First-principles data

HSE06 predicts that K4O(SO4) (space group P2_1/m) has a theoretical bandgap of 3.0 eV.
r²SCAN predicts that TaFeAs (space group F-43m) has a theoretical bandgap of 1.2 eV.
r²SCAN predicts that AlB3C3N2 (space group Aem2) has a theoretical bandgap of 1.4 eV.
HSE06 gives YBiO4 (space group P4/nbm) a theoretical bandgap of 2.5 eV.
HSE06 gives As4O8 (space group C2/c) a theoretical bandgap of 4.9 eV.
HSE06 predicts that ordered ZrSe0.25S1.75 (space group P3m1) has a theoretical bandgap of 1.7 eV.
HSE06 with spin-orbit coupling gives ordered InAs0.125P0.875 (space group F-43m) a theoretical bandgap of 1.2 eV.
GGA-PBEsol gives Ca2Ti3Ge4 (space group P2_1/c) a theoretical bandgap of 0.0 eV.